Computed values

Compound & Space group & Theory & Result \\
\hline
V2W3Mo3 & Immm & DFT-r2SCAN & CIE L* 80; CIELAB a* (+ red, − green) 1; CIE b* 2; C* value in CIELAB color space 2 \\
Ba7H12Br2 & P-6 & DFT-r2SCAN & ab-plane effective electron mass 6.1 mₑ; m$_e$*[001] 0.70 mₑ \\
monoclinic AuCu$_2$RbS$_2$ & C2/m & r2SCAN+rVV10 & Bader volume averaged over Rb sites 27.2 Å3; Bader volume averaged over Cu sites 17.5 Å3; Bader volume averaged over Au sites 29.6 Å3; Bader volume averaged over S sites 27.5 Å3 \\
Pb2UO2(TeO3)3 & P21/c & DFT-r2SCAN & energy offset between the first and second valence bands 0.00 eV \\
orthorhombic Sc$_3$SiC & Cmcm & DFT-r2SCAN & bulk resistivity times mean free path along the axis where the product is largest 62.3 ×10⁻¹⁶ Ω m²; transport spin polarization 60 % \\
monoclinic In$_5$Pt$_2$Sc$_4$ & P2/m & DFT-r2SCAN & Fermi-level density of states 0.52 per eV per atom \\
triclinic Ge$_2$As$_2$O$_7$ & P$\bar{1}$ & DFT-r2SCAN & E$_{form}$ -1.49 eV atom⁻¹ \\
hexagonal Pt$_9$Sc$_5$Si$_7$ & P$\bar{6}$ & DFT-r2SCAN & Sc 3d contribution to N(E$_F$) in states per eV per Sc atom 0.27; Pt 5d contribution to N(E$_F$) in states per eV per Pt atom 0.080; Si 3p contribution to N(E$_F$) in states per eV per Si atom 0.14 \\
tetragonal RuNi$_4$Y$_2$Ge$_3$ & P$\bar{4}$m2 & DFT-r2SCAN & B$_0$ 142 GPa \\
CrHfF6 & I4/mmm & r2SCAN+U & ρ$_{calc}$ 4.14 g/cc \\
cubic Sn$_4$Cu$_4$Sr$_3$ & I$\bar{4}$3m & DFT-r2SCAN & per-atom electron population of the occupied Cu(3d) states 9.8; DOS-weighted average of E − E$_F$ over occupied Cu 3d states -3.27 eV; per-atom electron population of the occupied Sn(5s) states 1.7; DOS-weighted average of E − E$_F$ over occupied Sn 5s states -7.50 eV; per-atom electron population of the occupied Sn(5p) states 3.6; DOS-weighted average of E − E$_F$ over occupied Sn 5p states -2.34 eV \\
tetragonal Zn$_2$Ag$_2$La & I4/mmm & DFT-r2SCAN & interband imaginary permittivity ε″ at 0.5 eV 106; interband imaginary permittivity ε″ at 0.75 eV 53; interband imaginary permittivity ε″ at 1 eV 36; interband imaginary permittivity ε″ at 1.25 eV 22; interband imaginary permittivity ε″ at 1.5 eV 17; interband imaginary permittivity ε″ at 2 eV 12 \\